First-principles data

formula; symmetry; method; energy of formation [eV per atom]
CaFe2Cr3O8; R-3m; r2SCAN; -2.2